Computed values

A Zn atom (bonded to 4 O; 3.87 Å from the defect) at an O vacancy (charge +2; the missing O was bonded to 4 Zn; nearest metals Zn at 2.4 Å, Zn at 2.5 Å, Zn at 2.7 Å, Zn at 2.8 Å and Zn at 3.2 Å) in amorphous gallium-zinc oxide (1:2 Ga:Zn) was studied in HSE06 on r2SCAN geometries (remark: such values missed their lab check; a learned potential made the glass), where its ⁶⁷Zn quadrupolar coupling constant C_Q equals 32.1 MHz.
CaTiO3 perovskite (2 In_Ti + 1 O vacancy per 8 f.u.) (lowest-energy configuration found, zero stress, space group P1, pseudocubic axes a ≤ b ≤ c, single-domain response at 0 K and constant strain) was studied in GGA-PBEsol (remark: the same calculation in r2SCAN+rVV10 missed its lab check; the cell is polar, so this may be a frozen ferroelectric's response; r2SCAN+rVV10 overestimates undoped CaTiO3's permittivity), where its lowest principal static k-value equals 48.4, its middle eigenvalue of ε_static equals 67.1 and its largest eigenvalue of the static dielectric tensor equals 71.7.